At the r²SCAN level, the (100) surface of ZnSnSb2 (I-42d) shows a surface energy γ of 0.57 J/m^2.
At the a search for surface states (r²SCAN+rVV10) level, CuAu-I-type Ga2SbAs (remark: may differ on a face or cut of like energy) shows a theoretical energy depth to which empty surface states extend into the bandgap of 0.00 eV, a theoretical extent of occupied surface states into the band gap of 0.00 eV and a theoretical portion of the bandgap spanned by surface states of 0.00 eV.